DFT results

When CoCuPd8 (space group Cmmm) (at a pressure of 9 GPa) is calculated with HSE, the DOS within ~0.2 eV of EF is 0.499 states/eV per atom, the near-EF spin polarization is -61.87 % and the max. atomic spin moment ms is 2.519 μ_B. When manganese aluminium boride MAB phase is calculated with WC, the magnetic moment per atom is 0.15 μB per atom. We ran HSEsol+SOC on Ge5Pb3 (space group Amm2) ((010)-plane biaxial strain: +2.25%, cell clamped out of plane) and found that its DOS within ~0.2 eV of EF is 0.097 states/eV per atom, its ΔE vs. the undeformed cell is 10.35 meV atom⁻¹ and its ⟨σ∥⟩ (tension positive) is 2.459 GPa. When CdKO4P (space group I-4) is calculated with GGA-PBEsol, the total (electronic + ionic) dielectric constant is 8.0. We ran r²SCAN on BaNiSi2 (space group R3m) and found that its density ρ is 5.043 g/cm^3, its average nearest-neighbor distance ⟨dNN⟩ is 2.577 Å, its lattice parameter a is 3.949 Å, its lattice parameter c is 18.44 Å and its average Ba-site bond length (11 nearest neighbors) is 3.465 Å. When AlSiTe3 (space group C2/m) (lattice fixed to that of InSiTe3) is calculated with rVV10, the calculated lowest direct bandgap is 0.891 eV. We ran GGA-PBEsol on GeN4Sc2Zn (space group Pm) and found that its average electron effective mass is 0.22 m0. When CaRh2Y (space group Fm-3m) (lattice fixed to that of CaYPt2) is calculated with r²SCAN, the bulk resistivity at room temperature is 4.1 μΩ cm. When Y2Ni2Ga (space group Immm) (+0.75% biaxial strain in the (001) plane) is calculated with r²SCAN, the maximum distance from Ni to its first-shell neighbors is 2.953 Å and the out-of-plane strain normal to (001) is -0.794 %. We ran r²SCAN on MoNb2Ta4W5 (space group I4mm) and found that its heat of formation is -0.09 eV per atom. When HfIn5 (space group Cmmm) is calculated with vdW-DF3-opt2, the heat of formation is 0.03 eV per atom. We ran GGA-PBEsol on In7N2P4As (space group R3m) (-1.5% uniaxial strain along [11-20]) and found that its volume is 22.6 A^3/atom. When BaCa2OSb2Sr (space group I4mm) is calculated with TASK, the directional harmonic mean hole mass ⟨1/mh*⟩⁻¹ is 0.339 m0. When AsNb4P5Ta2 (space group Cm) is calculated with LDA (remark: doubtful: it includes the strain energy of another functional's geometry), the heat of formation is -1.02 eV per atom. We ran SevenNet-l3i5+D3(BJ) (machine-learned potential) on ordered HgSe0.75Te0.25 (space group Amm2) and found that its heat of formation is -0.15 eV per atom. We ran HSE06+BSE on AlBN2 (space group P-4m2) (at a pressure of 5 GPa) and found that its refractive index n at 589 nm with electron-hole interaction is 2.270. When BiGaIn2S6 (space group Cm) is calculated with HSE06+D3(BJ), the calculated E_gap is 2.15 eV. When GeO8SnSr4 (space group C2/m) is calculated with RS-DDH, the calculated E_gap is 5.45 eV. We ran GGA-PBEsol on Mg4S5Sn (space group Immm) and found that its bulk modulus B0 is 73 GPa. We ran r²SCAN on Cu2NiSc3 (space group Cmmm) (-3% biaxial strain parallel to (001)) (remark: without LO-TO splitting) and found that its highest phonon wavenumber at q = 0 (without LO–TO splitting) is 257 1/cm. We ran HSE06+D3(BJ) on NbReS3Se (space group P3m1) and found that its DOS within ~0.2 eV of EF is 0.364 states/eV per atom, its near-EF spin polarization is 51.67 % and its max. atomic spin moment ms is 0.398 μ_B. When Pt2Se4Te2Ti (space group P-3m1) is calculated with rVV10, the heat of formation is -0.55 eV per atom. When KNaAu2Te2 (space group P-3m1) is calculated with HSE, the calculated E_gap is 0.00 eV. When AlGa4P2Sb3 (space group R3m) is calculated with HSE (remark: doubtful), the calculated lowest direct bandgap is 0.201 eV.